Simulation summary

Compound  System  Functional  Result
CCHCHCC(C)O on Ir(111)  -  rev-vdW-DF2  q$_{Bader}$(ads) -0.79 e; adsorbate-induced work function change, one adsorbate per 1.03 nm² -0.11 eV; highest unscaled harmonic adsorbate frequency ω$_{max}$ 3101 cm-1
SiMe3(NH2) adsorbed on bare Cu(111)  coverage 1.14 per nm², intact  r2SCAN+rVV10  total Bader charge summed over the adsorbate atoms, net of nuclear charge 0.06 e; work function change upon adsorption -1.26 eV